Simulation summary

Task: estimate the hybrid DFT (HSE06) result for MgHf2C in R-3m.
Answer: calculated Eg 0.00 eV

Task: estimate the r2SCAN+D3(BJ) result for HfTiZr₂S₂Se₆ in Pm (1 + 1 superlattice).
Answer: calculated Eg 0.44 eV